Simulation summary

| Compound | Symmetry | System | Method | Remark | Surface energy σ [J/m2] |
|---|---|---|---|---|---|
| orthorhombic Y₃ZrN₄ (201) surface | Cmmm | - | DFT (r2SCAN) | - | 1.21 |
| C15 YNi₂ (111) surface | - | non-spin-polarized | DFT (r2SCAN) | perhaps lowered by a distortion | 1.57 |
| BeTe | P4/nmm | (001) surface | r²SCAN+rVV10 | - | 0.13 |
| monoclinic LaIn₃I₆ (111) surface | P2₁/c | - | r²SCAN+rVV10 | - | 0.20 |